DFT results

When Cu2NiDy2Si5 [P4mm, No. 99] is calculated with r2SCAN, the ΔEf is -0.58 eV per atom.
When ZnCu2SiTe4 [I-42m, No. 121] is calculated with HSE06+D3, the ΔEf is -0.23 eV per atom.
We ran r2SCAN on Ni2MgLa2 [P4/mbm, No. 127] and found that its ΔEf is -0.25 eV per atom.
We ran r2SCAN on Ga2Fe [I4/mmm, No. 139] and found that its ΔEf is 0.05 eV per atom.
When SnTh3 [Pm-3m, No. 221] is calculated with PBE, the ΔEf is -0.31 eV per atom.
When monoclinic silicon arsenide is calculated with HSE06+D3, the ΔEf is -0.09 eV per atom.
Experimentally, ThMg2 (phase not stated) has a formation enthalpy of -7.5 kcal/mol (298 K). We ran r2SCAN on ThMg2 [Fd-3m] and found that its ΔEf is -0.01 eV per atom.
We ran r2SCAN on TlPd3 [Fm-3m, No. 225] and found that its ΔEf is -0.21 eV per atom.
We ran r2SCAN on Al8Cu4Hf [I4/mmm, No. 139] and found that its ΔEf is -0.25 eV per atom.
We ran r2SCAN on Pt3B12S8 [R-3m] and found that its ΔEf is -0.32 eV per atom.
In the lab, SnF2 (monoclinic, C2/c) shows a formation enthalpy of -649 kJ/mol. We ran optB86b-vdW on gamma-tin(II) fluoride [P41212, No. 92] and found that its ΔEf is -2.36 eV per atom.
As measured, Ga2S3 (Cc) has a formation enthalpy of -516.3 kJ/mol, or -1.07 eV/atom (298 K). We ran HSE06+D3 on gallium sesquisulfide (Ga2S3) [I-4m2, No. 119] and found that its ΔEf is -0.70 eV per atom.